Simulation summary

Q: What does r2SCAN meta-GGA give for TiNbC2 (space group R-3m)?
A: The mean density of states in a window of roughly ±0.2 eV centred on E_F is 0.300 states/eV per atom and the mean Fermi speed is 6.516 10⁵ m/s.

Task: estimate the r2SCAN meta-GGA result for the (110) surface of TiNbGe4 (space group F222) (6.5 Å film).
Answer: mean density of states in a window of roughly ±0.2 eV centred on E_F 0.482 states/eV per atom

Q: What does DFT-LDA give for CoNi2Si6 (space group Immm)?
A: The mean density of states in a window of roughly ±0.2 eV centred on E_F is 0.154 states/eV per atom.

Q: What does DFT (PBEsol) give for a (010) film of Sn2GeSi (about 8 Å thick (on the ordered crystal's own axes), with C for the outermost Ge) (remark: doubtful)?
A: The mean density of states in a window of roughly ±0.2 eV centred on E_F is 0.352 states/eV per atom.

Task: estimate the DFT (PBEsol) result for the (001) surface of δ′-Ti2N (space group I41/amd) (11.0 Å film).
Answer: mean density of states in a window of roughly ±0.2 eV centred on E_F 0.612 states/eV per atom

Q: What does DFT (PBE) give for the (110) surface of VMn2Si (space group Fm-3m) (5.9 Å film) (remark: doubtful)?
A: The mean density of states in a window of roughly ±0.2 eV centred on E_F is 0.829 states/eV per atom, the near-E_F spin polarization is -38.49 % and the highest spin magnetic moment among all atomic sites is 2.055 μ_B.

Task: estimate the r2SCAN+rVV10 result for an isolated sheet of TiVP2Te6 (space group C2) (1 layer).
Answer: mean density of states in a window of roughly ±0.2 eV centred on E_F 0.273 states/eV per atom, near-E_F spin polarization -12.43 % and highest spin magnetic moment among all atomic sites 2.340 μ_B

Task: estimate the DFT (PBEsol) result for TiNiGa (space group P-62m).
Answer: mean density of states in a window of roughly ±0.2 eV centred on E_F 0.603 states/eV per atom

Q: What does r2SCAN+D3(BJ) give for the (10-11) face of indium (In) (space group R-3m) (14.4 Å film) (remark: doubtful)?
A: The mean density of states in a window of roughly ±0.2 eV centred on E_F is 0.529 states/eV per atom.

Q: What does DFT (PBEsol) give for ordered WGe0.5Si1.5(010) (space group Amm2) (9.2 Å film) (remark: doubtful)?
A: The mean density of states in a window of roughly ±0.2 eV centred on E_F is 0.510 states/eV per atom.

Task: estimate the DFT-LDA result for a (001) surface slab of SnBi (about 10 Å thick, with Ga for the outermost Sn).
Answer: mean density of states in a window of roughly ±0.2 eV centred on E_F 0.475 states/eV per atom

Q: What does r2SCAN meta-GGA give for TiPtSi2(010) (space group Pmc21) (18.7 Å film)?
A: The mean density of states in a window of roughly ±0.2 eV centred on E_F is 0.469 states/eV per atom.

Q: What does WC give for the (111) face of palladium (Pd) (4.5 Å film) (remark: doubtful)?
A: The mean density of states in a window of roughly ±0.2 eV centred on E_F is 2.276 states/eV per atom.

Q: What does DFT (PBE) give for TiHfCN (space group R3m)?
A: The mean density of states in a window of roughly ±0.2 eV centred on E_F is 0.295 states/eV per atom and the mean Fermi speed is 6.689 10⁵ m/s.

Task: estimate the DFT (PBE) result for TiNbAlC(11-20) (space group P-6m2) (7.7 Å film).
Answer: mean density of states in a window of roughly ±0.2 eV centred on E_F 0.593 states/eV per atom

Q: What does DFT (PBE) give for TiNbCN(11-20) (space group R3m) (9.2 Å film)?
A: The mean density of states in a window of roughly ±0.2 eV centred on E_F is 0.361 states/eV per atom.

Task: estimate the DFT-LDA result for LiSc2Ga2 (space group P4/mbm).
Answer: mean density of states in a window of roughly ±0.2 eV centred on E_F 0.764 states/eV per atom

Q: What does DFT-LDA give for YCuCoP2(100) (space group I-4m2) (7.7 Å film)?
A: The mean density of states in a window of roughly ±0.2 eV centred on E_F is 0.571 states/eV per atom.

Task: estimate the DFT (PBEsol) result for ordered W0.5Mo0.5 (space group Imma).
Answer: mean density of states in a window of roughly ±0.2 eV centred on E_F 0.520 states/eV per atom and mean Fermi speed 7.290 10⁵ m/s

Q: What does DFT (PBEsol) give for Li2CdSnGe2(11-20) (space group R3m) (8.9 Å film)?
A: The mean density of states in a window of roughly ±0.2 eV centred on E_F is 0.216 states/eV per atom.

Task: estimate the DFT (PBEsol) result for a (110) surface slab of nickel monoaluminide (NiAl) (about 12 Å thick, with Si for the outermost Al).
Answer: mean density of states in a window of roughly ±0.2 eV centred on E_F 0.394 states/eV per atom

Task: estimate the rev-vdW-DF2 result for an isolated sheet of TaMoS4 (space group C2/m) (2 layers).
Answer: mean density of states in a window of roughly ±0.2 eV centred on E_F 0.493 states/eV per atom

Task: estimate the DFT (PBEsol) result for a sheet of HfTiS2Se2 (space group Pm) (2 layers) (remark: doubtful).
Answer: mean density of states in a window of roughly ±0.2 eV centred on E_F 0.122 states/eV per atom

Q: What does r2SCAN meta-GGA give for a (010) film of Zr3RuW2Si3 (about 12 Å thick ({10-10} on the underlying hexagonal axes), with Pt for the outermost Si)?
A: The mean density of states in a window of roughly ±0.2 eV centred on E_F is 0.644 states/eV per atom.